HSE06 on r²SCAN geometries gives an O atom (neighbours Ga at 1.80 Å (which has 4 O), In at 2.11 Å (5 O), In at 2.17 Å (5 O); 1.6 Å from the defect) at an O vacancy (charge +2; the missing O was bonded to 2 In, 1 Ga and 1 Zn; nearest metals Zn at 2.0 Å, Ga at 2.4 Å, In at 2.4 Å, In at 2.4 Å and Zn at 3.2 Å) in amorphous phase of In-Ga-Zn-O with 2:1:2 cation stoichiometry (remark: such values missed their lab check; a learned potential made the glass; includes a lasting rearrangement of the glass) a C_Q(¹⁷O) of 4.13 MHz and a quadrupolar asymmetry parameter ηQ of 0.73.
r²SCAN on HSE06 geometries gives a Cu interstitial defect in zincblende SiGe (an ordered alloy, charge 0, spin 1/2, about Td symmetry, nucleus: Ge with 4 Si at 2.40 to 2.43 Å and 1 Cu at 2.80 Å, 2.8 Å from the atom with the most spin, mean of 6 alike) (remark: probably depends on the cell's size) an atomic spin population (Voronoi partitioning) of 0.008 electrons.
harmonic transition-state theory on optB88-vdW//rev-vdW-DF2 gives the elementary step CCCCC* → CCCC* + C* on NiAl(110) with mixed Al/Ni termination (remark: the same calculation in rev-vdW-DF2 missed its lab check on barriers) a log10(k1/s⁻¹), forward step, T = 200 °C of -3.7, a log10(k1/s⁻¹), forward step, T = 300 °C of -0.9, a log10(k1/s⁻¹), forward step, T = 400 °C of 1.2 and a lg(k_rev/s⁻¹) at 300 °C, site-normalised, unit coverages of 2.7.
RPBE//r²SCAN+rVV10 predicts that the etch reaction Cu(s) + H(Me2amd)(g) → Cu(Me2amd)(g) + 0.5 H2(g) (Me2amd = N,N'-dimethylacetamidinate) of solid copper (Fm-3m) (remark: only r2SCAN+rVV10 has a lab check's verdict) has an energy of the overall reaction per atom removed of 2.63 eV.
harmonic transition-state theory on optB88-vdW//rev-vdW-DF2 gives the reaction MoO2I* → MoO2* + I* on Si-terminated hexagonal MoSi2(10-11) (remark: the same calculation in rev-vdW-DF2 missed its lab check on barriers; the barrier may be too low, as DFT didn't follow the whole path) a log10(k1/s⁻¹), forward step, T = 200 °C of 4.0, a log10(k1/s⁻¹), forward step, T = 300 °C of 5.4 and a log10(k1/s⁻¹), forward step, T = 400 °C of 6.5.
LAK + defect scattering theory predicts that an Al self-interstitial in Pd2Al3 (P-3m1, no. 164) (remark: not checked against measurements) has a Δρ0,avg/c in the dilute limit of 5.05 μΩ cm per at.%.
HISS gives Ge_Zn with added H near the a-Al2O3/a-InGaZn4O7 interface (in the amorphous InGaZn4O7, 2.3 Å away from interface 1) (remark: one site in one model; a metastable level in HSE06; includes a wider rearrangement of the stack; the same calculation in HSE06 missed its lab check) an E(+2/+1) − EV, with EV of amorphous InGaZn4O7 of 1.81 eV.
RPBE//rev-vdW-DF2 gives loss of one H from SiH3OC(CH3)(CHC(CH3)(O))* to form SiH2OC(CH3)(CHC(CH3)(O))* and H* on molybdenum (321) (remark: a lower, chelated state may have been missed; it probably has a faster way to split) a forward barrier Ea,fwd, referenced to the adsorbed reactant of 0.73 eV.
LDA on r²SCAN+rVV10 geometries gives a free-standing (-101) film of 8 cation layers cut from monoclinic (P21/c) ZrO2 (with 5 H2O taken up on each face per 35 Å² cell) (remark: not checked against measurements) an energy above the monoclinic bulk (space group P21/c), with H2O referenced to the free molecule at 0 K of -418.9 meV per cation.
r²SCAN predicts that a H interstitial defect neighboring a F atom occupying an O lattice site in monoclinic Ga2O3 (charge 0, at a 3-fold site of O, C1 symmetry, atom: the defect's F, with 3 Ga and 1 H as neighbours) has a largest wavenumber from the one-atom partial Hessian (rest of the lattice frozen) of 456 1/cm, a ν̃_E (intermediate-stiffness axis, all other atoms fixed) of 288 1/cm and a lowest vibrational wavenumber from the single-atom partial Hessian (all other atoms frozen) of 214 1/cm.
rev-vdW-DF2 on r²SCAN+rVV10 geometries predicts that the reaction Si-C + H2 → Si-H + H-C of one molecule with one Si-C bond in amorphous SiC:H with a hydrogen content of 42 at.% (simulation cell Si40C44H60) (single typical site, bond length 1.89 Å, first shell of target Si: 4 C, of leaving C: 2 H and 2 Si, angles to the bond at C: 105°, 107°, 115°) (remark: barely checked against measurements; the glass is a bond-switching model; probably about 0.2 eV too low, to judge by coupled cluster on molecules; the highest of 2 saddles) has an energy of the transition state with respect to the separated reactants (free molecule and glass) of 2.83 eV and an activation energy relative to the molecule's lowest-energy state next to the bond of 2.86 eV.
rev-vdW-DF2 gives SiI3N(CH3)2 adsorbed on Si-terminated ZrSi2(021) (axes c < a < b) (remark: some starts fell apart, so it may be short-lived) an adsorption-induced change in zero-point energy of 0 eV, a net atoms-in-molecules (AIM) charge of the adsorbate of -0.13 e, a work function change upon adsorption at one adsorbate per 0.92 nm² of -0.74 eV and a highest harmonic vibrational frequency of the adsorbate of 3018 1/cm.